First-principles data

| formula | space group | method | result |
|---|---|---|---|
| trigonal Zr₂CH | P3m1 | r2SCAN | frequency of the lowest Γ-point optical mode 168 cm⁻¹; highest zone-centre vibrational wavenumber excluding the longitudinal-optical (LO) shift 1276 cm⁻¹ |
| trigonal MgBrCl (magnesium bromide chloride) | P-3m1 | r²SCAN+rVV10 | frequency of the lowest Γ-point optical mode 13 cm⁻¹; ω_max(Γ) with LO–TO splitting 369 cm⁻¹ |